vdW-DF3-opt2 gives the Sc3Pt4In(10-10) surface in R-3m (6.6 Å film) an E_vac − EF of 3.91 eV.
HSE predicts that the (100) surface of Mg5Zn4 in I4/mmm (17.5 Å film) has an E_vac − EF of 3.61 eV.